Calculated properties

With transition-state theory with Eckart tunneling on PW6B95-D3(BJ)//ωB97X-D3(BJ), we obtain for the gas-phase protolysis Cu(P(CH3)3)(acac) + HCl → Cu(P(CH3)3)Cl + Hacac (Hacac: acetylacetone (enol), acac: acetylacetonate) (remark: the same calculation in ωB97M-V missed its lab check on rates; overstated, as the saddle lies below the reactants) a log₁₀[k_∞(100 °C)/(cm³ molec⁻¹ s⁻¹)] of -10.1, a log₁₀[k_∞(200 °C)/(cm³ molec⁻¹ s⁻¹)] of -10.9, a log₁₀[k_∞(300 °C)/(cm³ molec⁻¹ s⁻¹)] of -11.5 and a log₁₀[k_∞(400 °C)/(cm³ molec⁻¹ s⁻¹)] of -11.8.

Calculations on a nitrogen-on-boron antisite neighboring a vacant boron site (N_B–Va_B) in h-boron nitride in No. 194 (at the measured lattice, charge +1, spin 1, about C2v symmetry, nucleus: B with 3 N at 1.43 to 1.47 Å, 2.51 Å from the atom with the most spin, mean of 2 alike) with r2SCAN on HSE06 geometries (remark: in a test radical the isotropic part was over 25% off the all-electron value) yield a ¹¹B isotropic HFCC of -1.17 MHz and an A_dip(¹¹B) (A∥ = A_iso + 2A_dip) of -0.55 MHz.

With r2SCAN+rVV10, we obtain for a free-standing slab model of the anatase (I41/amd) TiO2 (101) surface containing 6 cation layers (2×1 surface cell, unpassivated surfaces, 1 Al_Ti and 1 F_O co-doping per 39 Å² supercell, dopants in the next-to-outermost cation layer) (remark: not checked against measurements; the k-mesh can miss a band edge) an ionization energy of the surface near the dopants of 7.74 eV, an energy from the valence band maximum to the vacuum level at the far face of 7.68 eV, a surface electron affinity on the side of the slab closer to the dopants of 5.10 eV, a χ (surface far from the dopants) of 5.04 eV and a theoretical E_g (counting any surface states) of 2.64 eV.

With LC-ωPBE-D3(BJ)/SMD//B3LYP-D4, we obtain for aqueous-phase Si–H bond breaking induced by the OH⁻ ion in the Si native-oxide model cluster Si(OSiH3)3–H (3 additional explicit water molecules, 1 M etchant, associative mechanism) (remark: this method missed its lab check) a free energy of intermediate 1 (adduct) at 25 °C with respect to the separated reactants of 12.7 kJ mol⁻¹ and a ΔG of the second intermediate vs. separated reactants (bond broken, new group bound to the center, 25 °C) of 25.6 kJ mol⁻¹.

Calculations on one impact of a neutral 25 eV Kr atom on single layer of WSe2 (incidence along the surface normal, lateral distance 0.51 Å to an Se at the top and 1.48 Å to a W 1.7 Å below the top, slab temperature 0 K) with r2SCAN molecular dynamics (remark: not checked against measurements; one trajectory, not a mean) yield a kinetic energy of the reflected krypton atom of 2.72 eV, an E_f/E_i of the scattered Kr of 10.9 %, a θ_f (scattered Kr, from normal) of 7 ° and a θ_scat of reflected Kr (measured from the incident direction) of 173 °.

With HSE06 on r2SCAN geometries, we obtain for an O atom (bonded to 3 In; to 3 In and 1 Ga without the defect; 3.75 Å from the defect) at interstitial H (charge +1; as a hydroxyl; nearest metals Zn at 2.5 Å, In at 2.6 Å, In at 2.7 Å, Zn at 2.9 Å and In at 3.1 Å) in amorphous multicomponent oxide with In, Ga and Zn cations in a mole ratio of 2:1:2 (remark: such values missed their lab check; a learned potential made the glass) a ¹⁷O quadrupole coupling constant (C_Q) of 3.52 MHz.

With ωB97M-V//ωB97X-D3(BJ), we obtain for the gas-phase dissociative ionization e⁻ + Mg(NMe2)2 → Mg(NMe2) + NMe2⁺ (rearranged) + 2 e⁻ (remark: not checked against measurements) a minimum energy thermochemically required for the reaction at 0 K of 8.67 eV.

With transition-state theory on rev-vdW-DF2//r2SCAN+rVV10, we obtain for the reaction O-Ta(NtBu)(NEt2)2* + H2O → O-Ta(NtBu)(NEt2)(OH)* + HNEt2 (co-reactant's ligand exchange; following O-H* + Ta(NtBu)(NEt2)3 → O-Ta(NtBu)(NEt2)2* + HNEt2; the grafted Ta is bonded to two O of the surface) on hydroxylated m-HfO2(-111) with 2.3 terminal and 2.3 bridging OH groups per nm² (surface supercell of 1.31 nm²) (remark: r2SCAN+rVV10 missed its lab check on barriers; a higher saddle may lie on the way; the barrier may be largely the molecule's release from another site) a log10 r (r in s⁻¹ per free site), from the gas phase at 1 Torr and 200 °C of 3.2, a log10 r (r in s⁻¹ per free site), from the gas phase at 1 Torr and 300 °C of 2.9, a log10 r (r in s⁻¹ per free site), from the gas phase at 1 Torr and 400 °C of 2.7, a log10(k/s⁻¹) from the adsorbed state at 100 °C of 1.1, a log10(k/s⁻¹) from the adsorbed state at 200 °C of 3.6 and a log10(k/s⁻¹) from the adsorbed state at 300 °C of 5.2.

Calculations on Ca on Al's site next to Mg on Al's site in alpha-Al2O3 in R-3c (charge -1, spin 1/2, about C1 symmetry, nucleus: Al with 6 O at 1.85 to 1.98 Å, 1.85 Å from the atom with the most spin) with PBEsol on HSE06 geometries (remark: the isotropic part lacks core polarization) yield an a_iso(²⁷Al) of -10.4 MHz and a ²⁷Al anisotropic hyperfine constant b (A∥ = a + 2b) of 0.88 MHz.

With r2SCAN+rVV10, we obtain for the removal of one surface atom as Ir(g) on iridium (100) surface, bare before adsorption, with 10.2 × 10¹⁴ F atoms/cm² adsorbed (cell area 1.18 nm²) (remark: not checked against measurements; an upper bound) a ΔE_removal at the most favorable site found, with any ligands drawn from the surface of 7.72 eV.

Calculations on the reaction Si-O + HCl → Si-Cl + H-O of one molecule with one Si-O bond in amorphous phase of HfSiO4 (mean value for 2 representative bonds) with r2SCAN+rVV10 (remark: barely checked against measurements; a learned potential made the glass; probably about 0.2 eV too low, to judge by coupled cluster on molecules; the search is unsure in glasses with a metal; many such bonds gave no path; the molecule may have easier ways to react; at some sites the attacked bond doesn't fully break) yield a TS energy (relative to the isolated molecule and bare glass) of 2.20 eV.

Calculations on a gallium vacancy near the interface of HfO2 with the (0001) surface of GaN (Ga-polar (0001) GaN/HfO2 interface 1, 3.5 Å deep in GaN, 4 N neighbours, E_F = E_VBM(GaN), referenced to α-Ga) with HSE (remark: one site in one model; a hybrid's energy for a metal is a doubtful reference; not checked against measurements) yield a ΔE_f, charge state -1 of 8.44 eV, a ΔE_f, charge state -2 of 9.96 eV and a ΔE_f, charge state -3 of 11.96 eV.

With r2SCAN-D4/SMD//B3LYP-D4, we obtain for the aqueous cleavage of the Si-N bond of Si(OH)3-N(CH3)SiH3 (a cluster model of SiCN) by water (helped by H3PO4) (3 further explicit waters, etchant at 1 mol/L, associative path) (remark: this method missed its lab check; in ωB97M-V/SMD it lies below a neighboring minimum, so is no barrier from that side) a Gibbs free energy of the second transition state (H transfer) relative to the separated reactants at 25 °C of 2.1 kJ mol⁻¹ and a G(TS3, Si-N breaking) − ΣG(isolated reactants) at 25 °C of 11.0 kJ mol⁻¹.

Calculations on the elementary step Ru(CH2CHCHCH2)(CO)3* → Ru(CH2CHCHCH2)(CO)2* + CO* over Ru(0001) in the presence of 7.5 preadsorbed NH species per nm² (A = 1.59 nm²) with optB88-vdW//rev-vdW-DF2 (remark: the same calculation in rev-vdW-DF2 missed its lab check on clean surfaces' barriers; the layer has a lower arrangement that the search missed) yield a transition-state energy relative to the gas-phase reactant of -2.56 eV.

With HSE, we obtain for an O vacancy with added F near the interface of Al2O3 on GaN(0001) (2.7 Å into the amorphous Al2O3 from interface 1, the Ga face, (0001), of GaN against Al2O3) (remark: one site in one model) a total spin moment in charge state +1 of 0.00 μB, a shortest bond distance from the F atom, to a neighbouring Al, charge state +1 of 1.760 Å and a Q(F) from IAO analysis, charge state +1 of -0.48 e.

Calculations on an O atom (bonded to 2 Ga and 1 Zn; 3.58 Å from the defect) at interstitial H (charge -1; as a hydroxyl; nearest metals Zn at 2.4 Å, Zn at 2.5 Å, Zn at 2.6 Å, Zn at 2.6 Å and Ga at 3.2 Å) in non-crystalline Ga-Zn oxide of metal composition Ga:Zn = 1:2 with LAK on r2SCAN geometries (remark: such values missed their lab check; a learned potential made the glass; metals trap two of the electrons, and in HSE06 such forms are almost never as stable as charge +1; includes a lasting rearrangement of the glass) yield a ¹⁷O quadrupole coupling constant (C_Q) of 4.24 MHz.

Calculations on a free-standing 0.68 nm thick (111) film of Pt in Fm-3m (3 atomic layers, with 7.5 O atoms/nm² adsorbed in an ordered layer on the top face, 300 K, current along [1-21]) with r2SCAN on rescaled PBEsol geometries (remark: not checked against measurements) yield a ballistic conductance per unit width G/W of 8.61 G₀/nm, a specific ballistic conductance G_b/A of 0.976 ×10¹⁵ S/m², a (G_bal/A)/(G_bal/A)_bulk of 0.474, a σ/σ_bulk (same constant τ) of 0.345 and a ballistic conductance ratio G/G_clean (same crystallographic direction) of 0.571.

With LAK on r2SCAN geometries, we obtain for an O atom (bonded to 5 Zn at 1.95 to 2.27 Å) in non-crystalline Ga-Zn oxide of metal composition Ga:Zn = 1:5 (sample 7, generated by quenching, no defect introduced) (remark: such values missed their lab check; a learned potential made the glass; the sign means little, as η is near 1) a ¹⁷O quadrupole coupling constant (C_Q) of -3.09 MHz.

With RPBE//rev-vdW-DF2, we obtain for adsorbed 1,3-cyclohexadiene on Mo(110) at a PF3 precoverage of 3.6 nm⁻² (1.12 nm² cell, chd: 1,3-cyclohexadiene) (remark: the same calculation in rev-vdW-DF2 missed its lab check on clean surfaces) a chemisorption or physisorption energy (negative if bound) of -0.60 eV and a coverage-induced change in adsorption energy from the clean surface (positive if weaker) of 0.40 eV.

With HSE, we obtain for hydrogen interstitial near the interface of nitrided SiO2 on polar 4H-SiC surfaces (depth 0.3 Å in a-SiO2 from interface 2, C-face 4H-SiC(000-1)/nitrided SiO2, binds to 1 N in charge state +1 and to 1 C in charge state -1) (remark: one site in one model; its rebonding leaves an atom further out short of a bond) a total spin moment in charge state 0 of 1 μB, a shortest bond distance from the H atom, to a neighbouring C, charge state 0 of 1.095 Å, a Q(H) from IAO analysis, charge state 0 of 0.21 e and a Hirshfeld spin population of the most spin-polarized atom, C, charge state 0 of 0.55 μB.

With HISS, we obtain for an F-containing O vacancy near the interface of Al2O3 on an In-terminated InP(001) surface (0.1 Å into the amorphous Al2O3 from interface 1, the upper cation-terminated (001) face of InP against Al2O3) (remark: one site in one model; includes a wider rearrangement of the stack; not checked against measurements) a ΔE_rxn for passivation at E_F = (E_C + E_V)/2 of InP (molecular F2 reservoir, negative = exothermic) of -6.05 eV and a HF-based passivation reaction energy with 1/2 H2 by-product (negative if exothermic), Fermi energy at mid-gap of InP of -3.01 eV.

Calculations on a fluorine atom occupying a carbon lattice site neighboring a scandium atom occupying a silicon lattice site (F_C–Sc_Si) in 4H-silicon carbide (4H polytype, charge -1, spin 1/2, on the hexagonal site of Si and the quasi-cubic site of C, about Cs symmetry, nucleus: Si with 3 C at 1.87 to 1.94 Å, 2.84 Å from the atom with the most spin, mean of 2 alike) with PBEsol on HSE06 geometries yield a net spin within the atom's Voronoi cell of 0.173 electrons.

With optB88-vdW on rev-vdW-DF2 geometries, we obtain for an ordered monolayer of the sulfonic acid C12H26O3S (R-SO3H → RSO3* + ½ H2, R = dodecyl) on bare Ni(111) surface (molecules packed at 3.21 per nm², 1 to a cell) (remark: not checked against measurements; noisy by about 0.05 eV) a substrate workfunction (WF) before SAM deposition of 5.38 eV.

With DD-PBE0 on HSE06 geometries, we obtain for a scandium atom occupying an aluminum lattice site neighboring interstitial nitrogen (Sc_Al–N_i) in aluminum nitride (charge +1, spin 1, about Cs symmetry, nucleus: Al with 4 N at 1.83 to 1.86 Å, 1.83 Å from the atom with the most spin) a ²⁷Al C_Q of 11.5 MHz and a net spin within the atom's Voronoi cell of 0.032 electrons.

With binary-encounter-Bethe (BEB) theory on G0W0 levels//ωB97X-D3(BJ), we obtain for gaseous RuCp(SiH3)(CO) (name: carbonyl(cyclopentadienyl)(silyl)ruthenium) (remark: not checked against measurements) a maximum total EI cross section of 26.4 Å² and an electron energy at the peak of the ionisation cross section of 72 eV.

Calculations on a calcium atom occupying an yttrium lattice site neighboring a vacant oxygen site (Ca_Y–Va_O) in bixbyite yttrium oxide (charge -1, on the Y site with 6 O at 2.28 Å, atom: Ca with 5 O at 2.33 to 2.37 Å, part of the defect) with PBEsol ΔSCF on r2SCAN geometries (remark: such values missed their lab check, which had only other elements) yield a Ca 2p core-level binding energy shift relative to substitutional Ca on the Y site in charge state -1 of -0.37 eV.

Calculations on the gas-phase protolysis Nb(CH3)3Cl2 + HCOOH → Nb(HCOO)(CH3)3Cl + HCl with r2SCAN-D4//ωB97X-D3(BJ) (remark: the same calculation in ωB97M-V missed its lab check on activation energies; the saddle lies below the separated products) yield an enthalpy of activation at 298 K (singlet pathway, from separated reactants) of -6.1 kJ mol⁻¹.

Calculations on the aqueous cleavage of the Si-H bond of Si(SiH3)(OH)2-H (a cluster model of silicon) by acid hydrolysis with H3O⁺ (3 further explicit waters, etchant at 1 mol/L, direct path with no adduct) with ωB97M-V/SMD//B3LYP-D4 (remark: this method missed its lab check; the change with temperature is unreliable; probably too high, as the hydronium must stay beside the bond) yield a maximum Gibbs energy rise from the reactants or any minimum to a later transition state at 80 °C of 124.3 kJ mol⁻¹, a log10 of the reaction rate per bond in 1/s from the Eyring equation at 80 °C with 1 M etchant of -5.5, a maximum Gibbs energy rise from the reactants or any minimum to a later transition state at 160 °C of 139.5 kJ mol⁻¹ and a log10 of the reaction rate per bond in 1/s from the Eyring equation at 160 °C with 1 M etchant of -3.9.

Calculations on an adsorbed tantalum cluster of 4 atoms on clean TaC(100) (lowest-energy isomer identified, without surface reaction) with r2SCAN+rVV10 (remark: this method missed its lab check; the intact adatom is only metastable) yield a binding energy per atom relative to isolated adatoms (positive = bound) of 1.73 eV.

Calculations on tin adatom on free-standing single-layer phosphorene with dielectric-dependent range-separated hybrid r2SCAN yield a maximum stable charge state of 1 e and a lowest stable charge state of 0.00 e.

Calculations on gaseous SiH(OEt) (name: ethoxohydridosilicon) with binary-encounter-Bethe (BEB) theory on G0W0 levels//ωB97X-D3(BJ) (remark: not checked against measurements) yield a total electron ionization cross section at 10 eV of 0.237 Å², a total electron ionization cross section at 12 eV of 0.768 Å², a total electron ionization cross section at 15 eV of 1.96 Å², a total electron ionization cross section at 20 eV of 4.53 Å², a total electron ionization cross section at 30 eV of 8.12 Å² and a total electron ionization cross section at 50 eV of 10.9 Å².

Calculations on interstitial H near the interface of SiO2 on relaxed Si0.75Ge0.25(001) (depth 0.2 Å in Si0.75Ge0.25 (interface 1), 2-fold Si coordination for q = +1, 1-fold for q = -1) with HISS (remark: one site in one model; a metastable level in HSE06; the same calculation in HSE06 missed its lab check) yield a Fermi level position above the Si0.75Ge0.25 VBM where the stable charge state changes between +1 and 0 of 1.09 eV.